Calculated properties

[HSE06] PbSnSSe in P2/m, -1.6% biaxial strain in the (010) plane: calculated band gap = 0.00 eV